First-principles data

near-interfacial interstitial C in a stack of nitrided SiO2 on the polar faces of 4H-SiC, 2.2 Å into the amorphous SiO2 from interface 2, the C face, (000-1), of 4H-SiC against nitrided SiO2, bonded to 1 O + 1 Si at charge +2, bonded to 1 O + 2 Si at charge -2 by DFT-HSE06 (remark: one site in one model; a metastable level; includes a wider rearrangement of the stack; this method missed its lab check) → transition level above valence band of 4H-SiC (+1/0) 0.44 eV, transition level below conduction band of 4H-SiC (+1/0) 2.70 eV, transition level above valence band of amorphous SiO2 (+1/0) 2.73 eV, transition level below conduction band of amorphous SiO2 (+1/0) 4.74 eV